Q: What does HSE06+D3 give for rhombohedral silver cyanide (AgCN) (space group #160) (+0.5% biaxial strain in the (11-20) plane)?
A: The average electron effective mass is 0.67 m_0.

Task: estimate the MACE-MPA-0 (machine-learned potential) result for trigonal SnNiAuAg (space group #156) (at 5 GPa).
Answer: average volume per atom 17 Å3/atom

Task: estimate the PET-MAD-S 1.6 (machine-learned potential) result for tetragonal Hg2CdMgS4 (space group #99).
Answer: C44 26.88 GPa, polycrystalline Poisson's ratio ν (Hill average) 0.316, polycrystalline longitudinal sound velocity 4.026 km/s, polycrystalline transverse sound velocity 2.089 km/s and Debye temperature from elastic constants 255.1 K

Task: estimate the HSE result for monoclinic Ca4Ba2Si3GeO14 (space group #6).
Answer: computed band gap Eg 5.5 eV

Q: What does PET-OMat-S (machine-learned potential) give for tetragonal ZnPdRhTa (space group #119)?
A: The VRH shear modulus G is 73.09 GPa, the Hill-averaged Young's modulus is 195.8 GPa, the C11 is 245.3 GPa, the C12 is 190.7 GPa, the C13 is 159.7 GPa and the C33 is 329.5 GPa.

Task: estimate the HSE result for In2SSe2 (space group Cc) (remark: doubtful: it includes the strain energy of another functional's geometry).
Answer: formation energy per atom -0.6 eV per atom

Q: What does MGGAC give for K2Li2HfTe4 (space group C2/m) (remark: doubtful)?
A: The average electron effective mass is 0.44 m_0.

Q: What does PBEsol+DMFT give for monoclinic MnSn2Se3S3 (space group #8) (+1.5% biaxial strain in the (001) plane, other dimensions held)?
A: The largest lasting magnetic moment of any d shell in the paramagnetic regime is 3.445 Bohr magnetons and the largest instantaneous d-shell moment m_inst is 3.647 Bohr magnetons.

Task: estimate the GGA-PBEsol result for orthorhombic Ni3Sc2 (space group #64).
Answer: density of states within about 0.2 eV of the Fermi energy 0.729 states/eV per atom, VRH shear modulus G 38.57 GPa, Hill-averaged Young's modulus 105.4 GPa, polycrystalline Poisson's ratio ν (Hill average) 0.367, polycrystalline longitudinal sound velocity 5.513 km/s and polycrystalline transverse sound velocity 2.529 km/s

Task: estimate the r²SCAN result for rhombohedral CdSiF6 (space group #148).
Answer: formation energy per atom -3.1 eV per atom

Q: What does PET-OMat-S (machine-learned potential) give for tetragonal AgIn2Sb (space group #123) (remark: doubtful: it relaxed to a cell whose proportions differ from the given one's by over 8%; without LO-TO splitting)?
A: The top zone-centre optical mode is 99 1/cm.

Q: What does r²SCAN give for Si2CN4 (space group Aea2) (-0.5% uniaxial strain along [010]) (remark: doubtful)?
A: The harmonic mean of the directional hole effective masses is 1.968 m_0.

Task: estimate the PET-OMAD-S (machine-learned potential) result for trigonal TiHf3P4 (space group #156).
Answer: formation energy per atom -1.3 eV per atom

Q: What does PBE0 give for orthorhombic Ga3InPSb3 (space group #38) (-3% biaxial strain in the (100) plane)?
A: The computed band gap Eg is 1.2 eV.

Q: What does HSE give for tetragonal ZnSc2GdN (space group #123) (at 7.5 GPa)?
A: The density of states within about 0.2 eV of the Fermi energy is 0.435 states/eV per atom, the spin polarization P close to the Fermi level is -30.51 % and the maximum atom-resolved spin moment is 7.023 Bohr magnetons.

Q: What does GGA-PBEsol give for cubic VRbBr6 (space group #216) (on the lattice of CsVBr6)?
A: The median photon energy of the optical transitions is 1.058 eV.

Task: estimate the r²SCAN result for cubic Ga2V12SiGe (space group #202).
Answer: density of states within about 0.4 eV of the Fermi energy 1.261 states/eV per atom

Q: What does GGA-PBEsol give for tetragonal Ir3FeTa4 (space group #139) (remark: without LO-TO splitting)?
A: The top zone-centre optical mode is 221 1/cm.

Q: What does PET-OMat-S (machine-learned potential) give for HoInSe2 (space group R-3m)?
A: The VRH shear modulus G is 22.39 GPa, the Hill-averaged Young's modulus is 56.11 GPa, the C11 is 68.70 GPa, the C12 is 17.98 GPa, the C13 is 24.53 GPa and the C33 is 70.01 GPa.

Task: estimate the SevenNet-0 (machine-learned potential) result for Zr3Nb3Ge2Si (space group P-62m).
Answer: C44 38.09 GPa, polycrystalline Poisson's ratio ν (Hill average) 0.384, polycrystalline longitudinal sound velocity 5.261 km/s, polycrystalline transverse sound velocity 2.286 km/s and Debye temperature from elastic constants 290.9 K

Q: What does MACE-MPA-0 (machine-learned potential) give for MgCdTe2 (space group P-4m2)?
A: The C44 is 16.98 GPa, the polycrystalline Poisson's ratio ν (Hill average) is 0.338, the polycrystalline longitudinal sound velocity is 3.276 km/s, the polycrystalline transverse sound velocity is 1.619 km/s and the Debye temperature from elastic constants is 164.4 K.

Task: estimate the HSE result for tetragonal HfCdCu2Se4 (space group #121) (+1% uniaxial strain along [001]).
Answer: cell length a 5.857 Å, c-axis lattice parameter 11.57 Å, ρ_calc 6.142 g/cm3, average distance from each atom to its closest neighbor 2.497 Å, distance from selenium to the closest atom in its first coordination shell 2.466 Å and longest Se bond length in the first coordination shell 2.659 Å

Task: estimate the BLYP+D3 result for monoclinic SeOCl2 (space group #11).
Answer: average volume per atom 23 Å3/atom

Task: estimate the GGA-PBEsol result for FeCo2Ni (space group I-4m2).
Answer: average volume per atom 11 Å3/atom